When B5N4P (I-4m2, No. 119) is calculated with SevenNet-l3i5 (machine-learned potential) (remark: doubtful: it relaxed to a cell whose proportions differ from the given one's by over 8%), the bulk modulus K is 361 GPa. We ran GGA-PBEsol on Sr4SSe3 (P4/mmm) and found that its bulk modulus K is 47 GPa. We ran PET-OMat-S (machine-learned potential) on GaCu8 (I4/mmm, No. 139) and found that its bulk modulus K is 134 GPa. When Ni2Nb2GeSi (P4mm, No. 99) is calculated with GGA-PBEsol, the bulk modulus K is 211 GPa. We ran GGA-PBEsol on Pb2Na2S3 (C2/m, No. 12) and found that its bulk modulus K is 25 GPa. We ran PET-MAD-S 1.6 (machine-learned potential) on La2Cl3I3 (P-6) and found that its bulk modulus K is 31 GPa. When PdSrP (P-6m2, No. 187) is calculated with HSE06 hybrid DFT, the bulk modulus K is 80 GPa. When barium triselenide (Cmcm, No. 63) is calculated with DFT-LDA, the bulk modulus K is 25 GPa. When CaPtSn2Si (I4mm) is calculated with GGA-PBEsol, the bulk modulus K is 82 GPa. We ran GGA-PBEsol on Co6Ti4MgLu (I4/mmm, No. 139) and found that its bulk modulus K is 150 GPa. When Be2SbN3 (Cmc21) is calculated with PET-OMAD-S (machine-learned potential), the bulk modulus K is 170 GPa. We ran PET-MAD-S 1.6 (machine-learned potential) on CuGa3Sb2Te2 (P-4m2) and found that its bulk modulus K is 49 GPa. We ran GGA-PBEsol on AgAu2 (Immm, No. 71) and found that its bulk modulus K is 156 GPa. We ran PET-MAD-S 1.6 (machine-learned potential) on Ta2Zr2GeSi (P4mm) and found that its bulk modulus K is 149 GPa. When CuRb2KO2 (I4/mmm, No. 139) is calculated with SevenNet-l3i5 (machine-learned potential), the bulk modulus K is 30 GPa. When YScCu (P4/nmm) is calculated with GGA-PBEsol, the bulk modulus K is 67 GPa. When AgYS2 (P2/m, No. 10) is calculated with PET-OMat-S (machine-learned potential), the bulk modulus K is 55 GPa. When PbAlP (P3m1, No. 156) is calculated with PET-MAD-S 1.6 (machine-learned potential), the bulk modulus K is 56 GPa. We ran GGA-PBEsol on Mo4Si2CN (P-3m1, No. 164) and found that its bulk modulus K is 210 GPa. We ran GGA-PBEsol on Ta4GaAlC2 (P-6m2) and found that its bulk modulus K is 207 GPa. When Co4La2SiGe3 (Amm2, No. 38) is calculated with GGA-PBEsol (remark: doubtful: it relaxed to a cell whose proportions differ from the given one's by over 8%), the bulk modulus K is 125 GPa. When MoSi2-type Zr2Pd (I4/mmm) is calculated with r2SCAN meta-GGA, the bulk modulus K is 130 GPa. We ran PET-OMAD-S (machine-learned potential) on LuZnRbBr6 (P312, No. 149) and found that its bulk modulus K is 15 GPa. We ran HSE06 hybrid DFT on AgPtHf (I4mm, No. 107) and found that its bulk modulus K is 158 GPa.